First-principles data

Q: What does r2SCAN on HSE06 geometries give for O at an interstitial site complexed with substitutional Al on the Si site in beta-Si₃N₄ (#176) (charge +1, spin 1, about C1 symmetry, nucleus: N with 2 Si at 1.73 to 1.75 Å and 1 Al at 1.83 Å, 3.0 Å from the atom with the most spin) (remark: in a test radical the isotropic part was over 25% off the all-electron value)?
A: The isotropic ¹⁴N hyperfine coupling a is 13.1 MHz and the axial ¹⁴N hyperfine coupling b (A∥ = a + 2b) is 10.4 MHz.